First-principles data

(100) C15 Rh2Eu surface, outermost layer a half-occupied layer of Eu, subsurface 2 Rh; r2SCAN; isotropic part of the surface stress tensor (positive for tension) 1.3 N/m